interstitial carbon at an asymmetric grain boundary in bcc molybdenum (Σ23, 40.5°, (5 -14 3)∥(-5 -13 6)), site ranked 34 of 82 from the most stable by a learned potential, 0.66 solute atoms per nm² | LAK + Landauer transport (remark: the same calculation in r2SCAN missed its lab check on pure metals' clean boundaries) | change in specific resistance relative to the clean grain boundary: 0.070 fΩ m² | resistance–area product (RA): 1.05 fΩ m² | electron reflection coefficient R (mean), (5 -14 3) side incidence: 55.4 % | electron reflection coefficient R (mean), (-5 -13 6) side incidence: 54.7 % | area-normalised Landauer conductance, G/A: 0.5268 ×10¹⁵ S/m²